| Compound | System | Functional | Remark | Hydrogen/deuterium diffusion coefficient ratio, D_H/D_D, at 100 °C | Hydrogen/deuterium diffusion coefficient ratio, D_H/D_D, at 200 °C | Hydrogen/deuterium diffusion coefficient ratio, D_H/D_D, at 300 °C | Hydrogen/deuterium diffusion coefficient ratio, D_H/D_D, at 400 °C |
|---|---|---|---|---|---|---|---|
| interstitial hydrogen in amorphous indium gallium zinc oxide (In:Ga:Zn = 10:1:1) | 177-atom model no. 1 | r²SCAN + transition-state theory | a learned potential made the glass; not checked against measurements | 2.6 | 2.1 | 1.8 | 1.7 |